Calculated properties

[transition-state theory on r²SCAN+rVV10] amine-functionalized monoclinic HfO2(001) bearing 3.8 bridging NH2 and 3.8 bridging OH groups per square nanometer, reaction [C6H6N]* + HfCl4 → Cl* + [C6H6N]HfCl3 at a full inhibitor layer of aniline (bound by aniline + NH2* → C6H6N* + NH3; 3.8 per nm²), at a gas pressure of 10 Pa, in a 1.06 nm² simulation cell (remark: not checked against measurements; in the adsorbed product the ligand only bridges to the surface; the slab has a lower form; with estimated vibrations): Arrhenius activation energy of desorption of the gaseous product (250 °C) = 1.52 eV, log10 of the prefactor of desorption of the gaseous product in s⁻¹ (250 °C) = 19.3, log10 of the rate constant of desorption of the gaseous product in s⁻¹ (250 °C) = 4.6
[transition-state theory on optB88-vdW//r²SCAN+rVV10] amorphous SiO2 with 4.1 OH/nm², reaction O-H* + Ru(acac)2(CO)2 → O-Ru(acac)(CO)2* + Hacac (Ru(acac)2(CO)2 = bis(acetylacetonato)dicarbonylruthenium) at a full inhibitor layer of bis(dimethylamino)dimethylsilane (bound by SiMe2(NMe2)2 + H* → SiC4H12N* + C2H7N; 2.1 per nm²), at a gas pressure of 10 Pa, in a 1.45 nm² simulation cell (remark: not checked against measurements; one patch of a glass that a learned potential made; the slab has a lower form; with estimated vibrations): Arrhenius activation energy of desorption of the gaseous product (250 °C) = 1.17 eV, log10 of the rate constant of desorption of the gaseous product in s⁻¹ (250 °C) = 7.7
[transition-state theory on ωB97M-V//r²SCAN+rVV10] amorphous Si3N4, surface groups: 4.3 NH2/nm² + 4.3 NH/nm², reaction N-H* + Si(NCO)4 → N-Si(NCO)3* + HNCO, at a gas pressure of 10 Pa, in a 1.16 nm² simulation cell (remark: not checked against measurements; its edge-sharing tetrahedra may be unusually reactive; one patch of a glass that a learned potential made; the slab has a lower form): Arrhenius activation energy of desorption of the gaseous product (250 °C) = 0.47 eV, log10 of the rate constant of desorption of the gaseous product in s⁻¹ (250 °C) = 11.8